Computed values

- anatase (titanium dioxide), lithium atom occupying a titanium lattice site: DD-RSH-CAM (remark: this charge state isn't settled) shortest Li–O bond length, q = +2 1.75 angstrom, magnitude of the Li displacement from its lattice site for defect charge +2 0.64 angstrom, shortest Li–O bond length, q = +1 1.76 angstrom, magnitude of the Li displacement from its lattice site for defect charge +1 0.55 angstrom, shortest Li–O bond length, q = 0 1.86 angstrom, magnitude of the Li displacement from its lattice site for defect charge 0 0.53 angstrom
- ZrO2 [Pca21], interstitial Li: DD-RSH-CAM shortest Li–O bond length, q = +1 1.78 angstrom, shortest Li–O bond length, q = 0 1.80 angstrom
- Si2ON2 [Cmc21], Li on Si's site: HSE06 shortest Li–O bond length, q = +3 1.78 angstrom, magnitude of the Li displacement from its lattice site for defect charge +3 2.56 angstrom, shortest Li–O bond length, q = +1 1.80 angstrom, magnitude of the Li displacement from its lattice site for defect charge +1 3.00 angstrom, shortest Li–O bond length, q = -1 1.71 angstrom, magnitude of the Li displacement from its lattice site for defect charge -1 0.22 angstrom